At the DFT-r2SCAN level, Ti2CN [Cmmm] shows a unit-cell parameter a of 4.285 Å, a unit-cell edge length b of 12.86 Å, a unit-cell parameter c of 4.281 Å, a density ρ of 5.144 g cm⁻³, an average nearest-neighbor distance of 2.125 Å and a minimum interatomic distance of 2.114 Å.
According to HSEsol, a (001)-oriented surface of low cristobalite (SiO₂) (t_film = 8.9 Å) has an ionisation energy of 9.40 eV. Measurements on SiO2 (amorphous) find an ionisation energy of 9.4 eV.
At the optB88-vdW level, a two-dimensional crystal of rhombohedral CrCl₃ (1-layer-thick film) shows a net magnetic moment μ of 0.75 μB/atom.
At the HSE06@PBE level, a neutral O vacancy (site 2 of 2) in HfZrGe2O8 [C2] (24-atom cell) shows a computed largest gap near E_F of 4.021 eV and a computed gap between the highest occupied and lowest unoccupied levels of 4.021 eV.